Computed values

Compound	Symmetry	Method	Transverse speed of sound in a polycrystal [km/s]	Elastic Debye temperature [K]
YZn2	Imma	hybrid DFT (HSE06)	2.735	330.4
monoclinic K₃YLu₂Te₆	C2/m	SevenNet-0 (machine-learned potential)	1.566	158.2
monoclinic KIBr	C2/m	PET-OMAD-S (machine-learned potential)	0.882	84.18
monoclinic MgBi₂F₈	C2/m	DFT (PBEsol)	2.100	288.8
TiSiO4	Cmmm	DFT (PBEsol)	5.930	939.2
orthorhombic OsP₄	C222₁	DFT (PBEsol)	4.157	550.7
Ti2VIr2CuGa2	P-4m2	DFT (PBEsol)	2.642	367.1
monoclinic LuScIn₂N₄	P2/m	DFT (PBEsol)	3.498	500.8